Calculated properties

* rhombohedral Ba₃SnTe₄ (space group R3m), H interstitial defect (Hᵢ): the study of a defect (r2SCAN, against HSE06's band edges) defect's formation energy in mid-gap, under the growth that favours it 1.52 eV
* monoclinic Al₂O₇Si₂ (space group C2/c), F substituting for O (F_O): the study of a defect (r2SCAN, against HSE06's band edges) defect's formation energy in mid-gap, under the growth that favours it 0.71 eV
* orthorhombic N₄P₂Sn (space group Cmm2), Si substituting for P (Si_P): the study of a defect (r2SCAN+rVV10, against HSE06's band edges, with one trapped carrier's self-interaction removed) defect's formation energy in mid-gap, under the growth that favours it 0.48 eV
* monoclinic AsBe₂Ge₂P₃ (space group C2), B substituting for Ge (B_Ge): the study of a defect (r2SCAN, against HSE06's band edges) defect's formation energy in mid-gap, under the growth that favours it 0.84 eV
* tetragonal BeMgTe₂ (space group I4̄2d), Li substituting for Be (Li_Be): the study of a defect (r2SCAN, against HSE06's band edges, with one trapped carrier's self-interaction removed) defect's formation energy in mid-gap, under the growth that favours it -0.02 eV
* monoclinic Ag₂AlGa₂HO₆ (space group P2₁/m), Zn substituting for Ga (Zn_Ga): the study of a defect (r2SCAN+rVV10, against HSE06's band edges) defect's formation energy in mid-gap, under the growth that favours it 0.74 eV
* LiAlTe2 (space group I-42d), Be on Al's site: the study of a defect (r2SCAN, against HSE06's band edges, with one trapped carrier's self-interaction removed) defect's formation energy in mid-gap, under the growth that favours it 0.01 eV
* NiAs-type MgTe (space group P63/mmc), interstitial H: the study of a defect (r2SCAN, against HSE06's band edges, with one trapped carrier's self-interaction removed) defect's formation energy in mid-gap, under the growth that favours it 1.90 eV
* tetragonal As₅B₄Ga (space group I4̄m2), H interstitial defect (Hᵢ): the study of a defect (r2SCAN+rVV10, against HSE06's band edges) defect's formation energy in mid-gap, under the growth that favours it 2.11 eV
* orthorhombic ordered Sc₀.₂₅Al₀.₇₅N (space group Cmmm), Cu interstitial defect (Cuᵢ): the study of a defect (r2SCAN, against HSE06's band edges) defect's formation energy in mid-gap, under the growth that favours it 5.17 eV, mid-gap cost of interstitial Cu from its element 5.17 eV
* MgCdZn2S4 (space group I-4), P on S's site: the study of a defect (r2SCAN+rVV10, against HSE06's band edges, with one trapped carrier's self-interaction removed) defect's formation energy in mid-gap, under the growth that favours it 1.23 eV
* orthorhombic CdLi₂Se₄Si (space group Pnma), Ag substituting for Cd (Ag_Cd): the study of a defect (r2SCAN, against HSE06's band edges, with one trapped carrier's self-interaction removed) defect's formation energy in mid-gap, under the growth that favours it 0.13 eV
* hexagonal BBa₃BiO₃ (space group P6₃/mmc), H interstitial defect (Hᵢ): the study of a defect (r2SCAN, against HSE06's band edges) defect's formation energy in mid-gap, under the growth that favours it 1.27 eV
* monoclinic GaRbS₄Zn₂ (space group C2/c), P substituting for S (P_S): the study of a defect (r2SCAN, against HSE06's band edges, with one trapped carrier's self-interaction removed) defect's formation energy in mid-gap, under the growth that favours it 1.15 eV, peak energy of the acceptor's emission 1.65 eV
* BeInAl2AsSe4 (space group P1), N on Se's site: the study of a defect (r2SCAN, against HSE06's band edges, with one trapped carrier's self-interaction removed) defect's formation energy in mid-gap, under the growth that favours it 2.02 eV
* Cu4Si4As4SeS3 (space group Pm), interstitial H: the study of a defect (r2SCAN, against HSE06's band edges) defect's formation energy in mid-gap, under the growth that favours it 1.61 eV
* sodalite-type B₃C₃La, H interstitial defect (Hᵢ): the study of a defect (r2SCAN, against HSE06's band edges) defect's formation energy in mid-gap, under the growth that favours it 2.49 eV
* antiperovskite AsMg₃N (space group Pm3̄m), H interstitial defect (Hᵢ): the study of a defect (r2SCAN, against HSE06's band edges) defect's formation energy in mid-gap, under the growth that favours it 2.11 eV
* monoclinic BHP (space group Cm), Si substituting for P (Si_P): the study of a defect (r2SCAN+rVV10, against HSE06's band edges) defect's formation energy in mid-gap, under the growth that favours it 0.27 eV
* monoclinic S₂Sb (space group C2/m), H interstitial defect (Hᵢ): the study of a defect (r2SCAN+rVV10, against HSE06's band edges) defect's formation energy in mid-gap, under the growth that favours it 1.02 eV
* Zn2Be3Te5 (space group C2), interstitial H: the study of a defect (r2SCAN, against HSE06's band edges) defect's formation energy in mid-gap, under the growth that favours it 1.65 eV
* orthorhombic Ac₃BSe₆ (space group Cmc2₁), As substituting for Se (As_Se): the study of a defect (r2SCAN, against HSE06's band edges) defect's formation energy in mid-gap, under the growth that favours it 2.57 eV
* monoclinic Ga₃NaO₅ (space group C2/m), H interstitial defect (Hᵢ): the study of a defect (r2SCAN, against HSE06's band edges) defect's formation energy in mid-gap, under the growth that favours it 0.78 eV
* CdBeTe2 (space group I-42d), interstitial H: the study of a defect (r2SCAN, against HSE06's band edges) defect's formation energy in mid-gap, under the growth that favours it 1.78 eV